Simulation summary

Crystal; Symmetry; System; Theory; Result
cubic intermetallic WMo3; No. 225; point defect Fe_Mo (next to 4 Mo and 4 W), Fe doping level: 8.33%; DFT (r2SCAN); "lattice constant a 6.289 Å; average of the 8 shortest interatomic distances from the doping site 2.720 Å; relative change in mean atomic volume -1.029 %"
rhombohedral Ga5N2PAs2; No. 160; -; hybrid DFT (HSE06); calculated electronic band gap 0.00 eV